Calculated properties

r²SCAN run on NiIrGe2 [P21/c] finished: bulk modulus = 177 GPa
r²SCAN run on (31-3)-oriented Ge3Ni5 surface [C2/c], nonmagnetic calculation finished: surface energy = 1.61 J/m²
r²SCAN run on In3Ga8CmF36 [P321] finished: calculated band gap = 3.31 eV
r2SCAN+rVV10 run on CsK2Se4Ta [Ama2] finished: energy of formation = -1.31 eV per atom
r2SCAN+rVV10 run on AcLaO2S [P3m1] finished: density = 6.88 g/cm³, cohesive energy = 6.83 eV/atom
HSE06 run on Bi2InMn3O11 [Pn-3] finished: calculated band gap = 0.00 eV
r2SCAN+rVV10 run on PrNiSb [F-43m] (remark: 4f moments left out) finished: net moment = 0.00 μB per atom
r²SCAN run on GeN2Y3 [P6_3/mmc] finished: energy of formation = -1.53 eV per atom
r²SCAN run on Na2CoCuAl4Si2 [I4/mmm], (001) surface finished: surface energy = 0.26 J/m²
r²SCAN run on GaNbO6Zr [P321] finished: volume = 11.2 Å³ per atom
r²SCAN run on LaN8Zr5 [P2_1/m] finished: volume = 12.7 Å³ per atom
r²SCAN run on MnNiSi [F-43m], elements: metals finished: energy of the cheapest swap of two unlike atoms = 1.33 eV